Calculated properties

HfZrN (space group Cmmm), (100) surface plane, film thickness 3.7 Å by DFT (PBEsol) => work function 3.79 eV
MoSSe, substitutional Cl on the Se site (Cl_Se) in a sheet, 8.33% Cl doping by DFT (r2SCAN) (remark: doubtful: a missing or small moment may come from starting with too little spin, or none) => work function 4.15 eV
MnFe2Co (space group Cmmm), (010) surface plane, film thickness 3.9 Å by DFT (PBEsol) (remark: doubtful) => work function 4.97 eV
Ta2W3 (space group Fmmm), (010) surface, 4.6 Å film by DFT (PBEsol) => work function 4.75 eV